DFT results

When Ni(cyclo[CCHCHCHCH])(NO) adsorbed on Al-terminated NiAl(100) is calculated with rev-vdW-DF2 (remark: an adsorbate's ring lies on the surface, and has nearly left its metal; some starts fell apart, so it may be short-lived), the d(Ni–N) in the adsorbate is 1.83 Å, the d(Ni–O) in the adsorbate is 2.21 Å and the d(N–O) in the adsorbate is 1.48 Å.